First-principles data

When the Ti$_{Mg}$ defect in magnesium aluminate spinel is calculated with HSE06, the shortest Ti–O bond length, q = +2 is 1.81 angstrom, the displacement of Ti from the lattice site in charge state +2 is 0.00 angstrom, the shortest Ti–O bond length, q = +1 is 1.92 angstrom, the displacement of Ti from the lattice site in charge state +1 is 0.00 angstrom, the shortest Ti–O bond length, q = 0 is 2.02 angstrom and the displacement of Ti from the lattice site in charge state 0 is 0.00 angstrom.